Computed values

HSE06 gives Cu on Li's site in ferroelectric LiNbO3 in R3c (remark: this method missed its lab check on levels) a luminescence band width at 300 K for capture of a hole by the defect with charge 0 of 0.72 eV.

DD-RSH-CAM gives interstitial Ar in 4H-SiC in P63mc (remark: the carriers may be the host's own; a lower state may be missing; a charge may not be stable; this method missed its lab check on levels) a luminescence band width at 300 K for capture of a hole by the defect with charge 0 of 0.58 eV.

HSE06 gives Mn_Si in alpha-trisilicon tetranitride in No. 159 (at the 6c position, 4 × N at ⟨d⟩ = 1.74 Å) (remark: this method missed its lab check on levels) a luminescence band width at 300 K for capture of a hole by the defect with charge -2 of 0.69 eV.

DD-RSH-CAM predicts that Ni_In in Al7 In1 N8 in No. 8 (alloy with ordered site occupancies) (remark: this method missed its lab check on levels) has a FWHM at 300 K of the luminescence from electron capture by a centre of charge 0 of 0.65 eV.

HSE06 predicts that B_Ca in fluorite calcium difluoride (remark: this method missed its lab check on levels) has a luminescence band width at 300 K for capture of a hole by the defect with charge -2 of 0.96 eV.